DFT results

formula  space group  functional  average DOS within approximately ±0.2 eV of the Fermi level [states/eV per atom]
NbBiPb2O6  P4/mmm  DFT-PBEsol  0.213
ZnAgCa2  P4/mmm  r²SCAN+SOC  0.727